First-principles data

According to hybrid DFT (HSE06), a single In vacancy near where Al2O3 meets the As-terminated (001) face of In0.5Ga0.5As (in In0.5Ga0.5As, 2.3 Å off interface 2, lower face (001) of In0.5Ga0.5As terminated by As against Al2O3, bonded to 4 As) (remark: one site in one model; the defect moves or rebonds away from this site) has a total spin magnetic moment (q = +1) of 0.00 Bohr magnetons and a d(As–As), shortest across the vacancy in the +1 charge state of 2.48 Å. According to hybrid DFT (HSE06), C on O's site with added H near the interface of amorphous HfO2 on amorphous In3GaZn2O8 (0.5 Å into the amorphous In3GaZn2O8 from interface 1) (remark: one site in one model) has a total spin magnetic moment (q = +2) of 1 Bohr magnetons and a largest atomic Hirshfeld spin population, on C, charge state +2 of 0.41 Bohr magnetons.